Calculated properties

formula & symmetry & case & method & remark & result \\
\hline
α-quartz SiO2 & P3221 & K_{i}-B_{Si} associate, charge +1, spin 1/2, about C1 symmetry, nucleus: Si with 4 O at 1.60 to 1.62 Å, 3.78 Å from the atom with the most spin & r2SCAN on HSE06 geometries & the isotropic part lacks core polarization & ²⁹Si Fermi contact term 3.92 MHz; b(²⁹Si) (A∥ = a + 2b) -0.36 MHz \\
amorphous Si2N2O surface bearing 1.7 NH2, 3.4 OH and 3.4 NH nm⁻² & - & surface N atom (bonded to 2 H and Si, and to Hf of the adsorbate; donating an H bond to O; 0.5 Å below the adsorbate-free surface's top heavy atom; one of 2 alike) beside intact adsorbed HfF4, surface coverage 0.85 nm⁻² & PBEsol ΔSCF on r2SCAN+rVV10 geometries & its lab check passed, but had no case like this; one small patch, and a learned potential made the glass; the surface is metastable, as it has a lower form & N 1s core-level binding energy (CLBE, from the surface's pre-adsorption vacuum level, aligned to one measured peak) 404.14 eV; E_B(N 1s) − E_B(substrate N 1s) 1.85 eV \\
gaseous ZnMeI & - & name: iodo(methyl)zinc & binary-encounter-Bethe (BEB) theory on G0W0 levels//ωB97X-D3(BJ) & this method missed its lab check & σ_max (total electron-impact ionization) 11.7 Å² \\
ordered Hf0.5Zr0.5O2 & Pc & v_{O}-v_{O} associate, O sites coordinated by 2 Hf + 2 Zr (mean bond 2.19 Å) and by 2 Hf + 2 Zr (mean bond 2.19 Å), magnetic moment 0 μB for q = 0 and 1 μB for q = -1, q = 0 in its metastable geometry & HISS & one charge is never the lowest (negative U); such values missed their lab check & Franck–Condon relaxation energy in charge state 0 after a vertical transition from charge state -1 0.77 eV; S_HR in charge state 0, from the geometry of charge state -1 18; effective phonon energy ħΩ in charge state 0, along the 0/-1 configuration coordinate 32 meV; Franck–Condon relaxation energy in charge state -1 after a vertical transition from charge state 0 0.73 eV; S_HR in charge state -1, from the geometry of charge state 0 18; effective phonon energy ħΩ in charge state -1, along the 0/-1 configuration coordinate 31 meV \\
a-InGaZnO (In:Ga:Zn = 3:1:1) & - & Zn atom (bonded to 4 O; 3.43 Å from the defect) at an O vacancy with one H 2.1 Å away (charge -1; as H on metal; the missing O was bonded to 1 In and 3 Zn; the metals nearest to the vacant site are Zn at 1.6 Å, Zn at 1.9 Å, In at 2.0 Å, Zn at 2.7 Å and Zn at 3.3 Å) & r²SCAN & such values missed their lab check; a learned potential made the glass; it may ionize in a larger cell; metals trap two of the electrons, and in HSE06 such forms are almost never as stable as charge +1 & ⁶⁷Zn quadrupole coupling C_Q (eQV_zz/h) 45.4 MHz; η_Q 0.18 \\
β-Ga2O3 & C2/m & In_{Ga}-Ca_{Ga} associate, charge +1, spin 1, on the Ga site with 6 O at a mean 2.00 Å and the Ga site with 6 O at a mean 2.00 Å, about C1 symmetry, nucleus: In with 6 O at 2.07 to 2.22 Å, part of the defect, 3.76 Å from the atom with the most spin & r2SCAN on HSE06 geometries & the isotropic part lacks core polarization & isotropic hyperfine coupling constant a_iso for ¹¹⁵In -3.55 MHz; ¹¹⁵In anisotropic HF coupling A_aniso (A∥ = A_iso + 2A_aniso) 0.23 MHz \\
the gas-phase ligand exchange TaBr5 + SiH2I2 → TaBr4I + SiH2BrI & - & - & transition-state theory with Eckart tunneling on ωB97M-V//ωB97X-D3(BJ) & not checked against measurements & log10 of the high-pressure-limit rate constant (cm³ molecule⁻¹ s⁻¹) at 100 °C -25.2; log10 of the high-pressure-limit rate constant (cm³ molecule⁻¹ s⁻¹) at 200 °C -23.3; log10 of the high-pressure-limit rate constant (cm³ molecule⁻¹ s⁻¹) at 300 °C -22.0; log10 of the high-pressure-limit rate constant (cm³ molecule⁻¹ s⁻¹) at 400 °C -21.0 \\
hydrolysis of the Si–O bond in the SiO2 cluster model SiF3-OSiH3 by H2O in aqueous solution & - & +6 explicit H2O, pure H2O, associative, not the lowest path found & ωB97M-V/C-PCM//B3LYP-D4 & this method missed its lab check; rough, as a constrained structure stands in for a saddle & Gibbs energy of activation at 25 °C taken as the largest increase from the reactants or any preceding minimum 35.5 kJ mol⁻¹ \\
amorphous In-Zn oxide (In:Zn = 2:1) & - & O atom (bonded to 3 In; 3.07 Å from the defect) at an O vacancy holding one H (charge -1; as H on metal; the missing O was bonded to 3 In; nearest metals In at 1.8 Å, In at 2.1 Å, In at 2.7 Å, In at 3.5 Å and In at 3.6 Å) & LAK on r2SCAN geometries & such values missed their lab check; a learned potential made the glass; it may ionize in a larger cell; metals trap two of the electrons, and in HSE06 such forms are almost never as stable as charge +1 & electric quadrupole coupling constant C_Q of the O-17 nucleus 4.83 MHz \\
Mn in place of Ir at the IrAl(110) / TaN(0001) (WC-type, Ta-terminated) coincidence interface & - & one impurity atom per 1.14 nm², near-coincidence match of 9:16 surface cells, in-plane rotation 5.9°, misfit accommodated by straining TaN -0.4% and -4.2% & PBEsol & the same calculation in r2SCAN missed its lab check; an idealized interface, with no sites tried inside the TaN; the conductor would break within itself first & Rice-Wang strengthening energy per solute atom (positive = strengthening, negative = embrittling), solute remaining on the IrAl surface -0.21 eV \\
a-InGaZnO (In:Ga:Zn = 2:1:3) & - & Zn atom (bonded to 4 O; 2.46 Å from the defect) at an O vacancy holding two H (charge +2; as one H on metal and a hydroxyl; the missing O was bonded to 3 In and 1 Zn; nearest metals In at 2.1 Å, In at 2.1 Å, Zn at 2.5 Å, In at 2.6 Å and Zn at 3.2 Å) & HSE06 on r2SCAN geometries & such values missed their lab check; a learned potential made the glass; the sign means little, as η is near 1 & ⁶⁷Zn quadrupole coupling C_Q (eQV_zz/h) 19.2 MHz \\
B4 ZnO & - & Ni_{Zn}, charge 0, spin 1, about Cs symmetry, nucleus: O with 4 Zn at 1.97 to 1.98 Å, 3.18 Å from the atom with the most spin & HSE06 & rough, as it's sensitive to the k-mesh & Fermi contact hyperfine coupling a_iso of ¹⁷O -0.17 MHz; ¹⁷O anisotropic HFCC A_aniso (A∥ = A_iso + 2A_aniso) -0.41 MHz \\